Calculated properties

When gaseous CaF2⁻ (doublet, anion of: calcium difluoride) is calculated with ωB97X-D3(BJ), the harmonic wavenumber (mode 1 of 3 in ascending order) is 132 cm-1, the harmonic wavenumber (mode 2 of 3 in ascending order) is 462 cm-1 and the harmonic wavenumber (mode 3 of 3 in ascending order) is 497 cm-1. We ran GGA-PBEsol on the band of the scissor of SiH2 bonded to two Si (2 modes per cell) at the reacting site before the step H* + H* → H2(g) (with one atom from each of two neighbouring top atoms that aren't dimerised (SiH-H and SiH-H); each site atom also has an outer H) on H-terminated Si(001)-(2×1) (2.4 nm² per periodic cell) and found that its harmonic wavenumber (intensity-weighted mean) is 852 cm-1. We ran PBEsol at r2SCAN's lattice on the C–H complex (C$_\text{O}$–H$_\text{i}$) in HfZrO$_4$ [Pc] (polar orthorhombic phase, Hf and Zr in alternate (001) planes, charge +3, at a 3-fold site of O, C1 symmetry, local vibrational mode: the 2nd highest of 5, a bend or wag of H across its bond to C) (remark: the structure may be metastable in r2SCAN) and found that its harmonic wavenumber is 1299 cm-1. When the Y–H complex (Y$_\text{Hf}$–H$_\text{i}$) in zircon-type HfSiO$_4$ (charge 0, C1 symmetry, local vibrational mode: the 2nd highest of 4, a bend or wag of H across its bond to O) is calculated with r²SCAN, the harmonic wavenumber is 1190 cm-1. When the band of the umbrella of CH3 bonded to C (one mode per cell) at the reacting site after the step O-H* + Si(nPr)Cl3 → O-Si(nPr)Cl2* + HCl on a-SiO$_2$ terminated by OH at an areal density of 4.1 nm⁻² (1.5 nm² per periodic cell) is calculated with GGA-PBEsol (remark: such values missed their lab check in r2SCAN+rVV10; one small patch, and a learned potential made the glass; the product may have lower forms), the harmonic wavenumber is 1340 cm-1. We ran ωB97X-D3(BJ) on gaseous WSF (name: fluorosulfidotungsten) and found that its harmonic wavenumber (mode 1 of 3 in ascending order) is 100 cm-1, its harmonic wavenumber (mode 2 of 3 in ascending order) is 580 cm-1 and its harmonic wavenumber (mode 3 of 3 in ascending order) is 642 cm-1. When a C atom occupying an Al lattice site (C$_\text{Al}$) in α-Al$_2$O$_3$ (charge +3, C1 but nearly C3 symmetry, local vibrational mode: the 3rd highest of 3, mostly of atoms other than the defect's C) is calculated with RPBE at r2SCAN's lattice (remark: its lab check passed, but had no case like this), the harmonic wavenumber is 1028 cm-1. When a H interstitial (H$_\text{i}$) in zinc blende GaP [F-43m] (charge -1, C3v symmetry, local vibrational mode: the 2nd highest of 2, a bend or wag of H across its bond to Ga, 2-fold degenerate) is calculated with PBEsol at r2SCAN's lattice, the harmonic wavenumber (64-site cell, one k-point) is 793 cm-1. When the band of the antisymmetric Mo-O stretch of O bonded to three Mo (the lower in wavenumber of 2 such; 8 modes per cell) on Mo(110), with half a layer of O in threefold hollows (2×1) (1.1 nm² cell) is calculated with rev-vdW-DF2 (remark: such values missed their lab check in r2SCAN+rVV10), the harmonic wavenumber (intensity-weighted mean) is 378 cm-1. We ran r2SCAN+rVV10 on the band of the torsion of OH bonded to Ga (the 4th highest in wavenumber of 4 such; one mode per cell) on GaN(0001) slab with its topmost Ga atoms present as 75% Ga–OH and 25% Ga–H$_2$O (1.0 nm² per periodic cell) (remark: the slab has an unscreened polarization field) and found that its harmonic wavenumber is 404 cm-1 and its harmonic wavenumber with D in place of H is 312 cm-1. We ran r2SCAN+rVV10 on the band of the bend of GeH bonded to two Ge and Si (mixed with the bend of GeH bonded to Ge and two Si; 2 modes per cell) on Si0.5Ge0.5(100)-(2×1), with one H on each dimer atom (1.2 nm² cell) (remark: one random arrangement of the alloy) and found that its harmonic wavenumber (intensity-weighted mean) is 557 cm-1 and its harmonic wavenumber with D in place of H is 400 cm-1. We ran RPBE at r2SCAN's lattice on O on As's site next to Si on Al's site in zinc-blende AlAs [F-43m] (charge +1, C3v symmetry, local vibrational mode: the 3rd highest of 5, in a phonon gap) (remark: its lab check passed, but had no case like this) and found that its harmonic wavenumber (64-site cell, one k-point) is 268 cm-1. When the C–O complex (C$_\text{Si}$–O$_\text{i}$) in beta-Si$_3$N$_4$ (charge -2, C1 symmetry, local vibrational mode: the highest of 2 found about its light atoms, shared by the defect's O and C) is calculated with HSE06 at r2SCAN's lattice (remark: further local modes may be missing), the harmonic wavenumber is 1704 cm-1. We ran ωB97X-D3(BJ) on gaseous IrFCl⁺ (quintet, cation of: chlorofluoroiridium) and found that its harmonic wavenumber (mode 1 of 4 in ascending order) is 82 cm-1, its harmonic wavenumber (mode 2 of 4 in ascending order) is 84 cm-1, its harmonic wavenumber (mode 3 of 4 in ascending order) is 492 cm-1 and its harmonic wavenumber (mode 4 of 4 in ascending order) is 742 cm-1. When the band of the O-H stretch of weakly hydrogen-bonded OH bonded to Hf (the lower in wavenumber of 2 such; one mode per cell) at the reacting site after the step O-H* + HfI4 → O-HfI3* + HI on hydroxylated (-111) surface of monoclinic HfO$_2$ with 2.3 terminal OH/nm² and 2.3 bridging OH/nm² (1.3 nm² per periodic cell) is calculated with GGA-PBEsol (remark: such values missed their lab check in r2SCAN+rVV10; the product may have lower forms), the harmonic wavenumber is 3515 cm-1. We ran r²SCAN on interstitial H next to interstitial H in zinc-blende GaAs [F-43m] (charge 0, Cs but nearly D2d symmetry, local vibrational mode: the highest of 4, mainly a stretch of H-H) and found that its harmonic wavenumber is 4127 cm-1, its harmonic wavenumber (64-site cell, one k-point) is 4142 cm-1 and its harmonic wavenumber (D in place of H at both of the defect's H) is 2919 cm-1. We ran HSE06 at r2SCAN's lattice on the Zr–O complex (Zr$_\text{In}$–O$_\text{i}$) in c-In$_2$O$_3$ (charge +1, C1 symmetry, local vibrational mode: the highest of 2, mainly a stretch of O-O) (remark: its lab check passed, but had no case like this) and found that its harmonic wavenumber is 1006 cm-1. We ran RPBE at r2SCAN's lattice on the La–H complex (La$_\text{Zr}$–H$_\text{i}$) in monoclinic ZrO$_2$ [P2$_1$/c] (charge -2, C1 symmetry, local vibrational mode: the 3rd highest of 3) and found that its harmonic wavenumber (72-site cell, one k-point) is 927 cm-1. When the Mg–C complex (Mg$_\text{Si}$–C$_\text{i}$) in 4H-SiC [P6$_3$mc] (4H polytype, charge 0, C1 symmetry, local vibrational mode: the highest of 2, mainly a stretch of C-C) is calculated with HSE06 at r2SCAN's lattice (remark: the structure may be metastable in r2SCAN), the harmonic wavenumber is 2041 cm-1. We ran HSE06 at r2SCAN's lattice on the Al–H complex (Al$_\text{Si}$–H$_\text{i}$) in sinoite (Si$_2$N$_2$O) (charge 0, C1 symmetry, local vibrational mode: the highest of 2, mainly a stretch of N-H) and found that its harmonic wavenumber is 3356 cm-1. We ran GGA-PBEsol on the band of the Si-C stretch of CH3 bonded to Si (mixed with the wag of SiH2 bonded to C and Ge; one mode per cell) at the reacting site after the step SiH3CH3(g) → SiH2CH3* + H* (at two bonded surface atoms (bare Ge and bare Ge)) on H/Ge(110) (H-capped everywhere but the reacting site) (1.4 nm² per periodic cell) (remark: the product may have lower forms) and found that its harmonic wavenumber is 690 cm-1. We ran ωB97X-D3(BJ) on gaseous ClOF⁻ (doublet, anion of: fluorooxochlorine) and found that its harmonic wavenumber (mode 1 of 4 in ascending order) is 152 cm-1, its harmonic wavenumber (mode 2 of 4 in ascending order) is 154 cm-1, its harmonic wavenumber (mode 3 of 4 in ascending order) is 277 cm-1 and its harmonic wavenumber (mode 4 of 4 in ascending order) is 764 cm-1. When the Al–O complex (Al$_\text{Ga}$–O$_\text{i}$) in InGaZnO$_4$ [P2/m] (Ga and Zn ordered in rows, charge +2, C1 symmetry, local vibrational mode: the 5th highest of 5, mostly of atoms other than the defect's O and Al) is calculated with r²SCAN (remark: its lab check passed, but had no case like this; may lie within the host's longitudinal optical band), the harmonic wavenumber is 719 cm-1 and the harmonic wavenumber (¹⁸O in place of ¹⁶O at the defect's O) is 717 cm-1. We ran PBEsol at r2SCAN's lattice on Hf on Al's site next to interstitial N in wurtzite AlN [P63mc] (charge -2, Cs symmetry, local vibrational mode: the highest of 3) and found that its harmonic wavenumber (72-site cell, one k-point) is 1044 cm-1. When the H–H complex (H$_\text{i}$–H$_\text{i}$) in cubic BAs [F-43m] (charge 0, C3v symmetry, local vibrational mode: the 6th highest of 6, mostly of atoms other than the defect's H and H, in a phonon gap) is calculated with r²SCAN (remark: its lab check passed, but had no case like this; the cell may be too small), the harmonic wavenumber is 455 cm-1, the harmonic wavenumber (D in place of H at both of the defect's H) is 441 cm-1 and the harmonic wavenumber (¹⁰B in place of ¹¹B at a B 1.18 Å from the defect's H) is 474 cm-1.